Simulation summary

When monoclinic Sn7SiC4Ge4 (space group Cm, No. 8) is calculated with LDA (remark: doubtful: it includes the strain energy of another functional's geometry), the energy of mixing from Si2CGe and Sn2CGe in the Pmc21 structure is -1.692 meV/atom.